Calculated properties

| Formula | Symmetry | Case | Functional | Remark | Result |
|---|---|---|---|---|---|
| extra Mo atom in amorphous SiO<sub>2</sub> with one OH group per six Si | - | charge +1, mean over cells | r2SCAN | the glass is a bond-switching model; a saddle is unconfirmed | Q<sub>Bader</sub>(Mo) at the saddle point of the migration path 1.24 e; distortion energy of the amorphous matrix at the saddle point for migration 3.57 eV |
| GeAsSe | #52 | O interstitial (O<sub>i</sub>) | DD-RSH-CAM | a lower state may be missing; the guest may have taken a host atom's site; this method missed its lab check | max. stable charge state q 2 e |